Compound, Functional, Remark, Calculated Tauc-plot optical bandgap [eV], Optical constant n at 633 nm
a-(TiO₂)₀.₄₆₃(ZrO₂)₀.₄₀₇(Ta₂O₅)₀.₁₃, r2SCAN with HSE06's shift, a learned potential made the glass, 4.26, 2.250
a-(Ta₂O₅)₀.₄₄₇(Al₂O₃)₀.₃₀₇(SiO₂)₀.₂₄₆, r2SCAN with HSE06's shift, a learned potential made the glass, 4.93, 1.854
a-Al₀.₅₈Si₀.₄₂O₀.₉₄₆N₀.₅₀₉, r2SCAN with HSE06's shift, a learned potential made the glass, 5.12, 1.778
a-Zr₀.₅₇Hf₀.₄₃O₀.₈N₀.₈, r2SCAN with HSE06's shift, a learned potential made the glass, 2.96, 2.574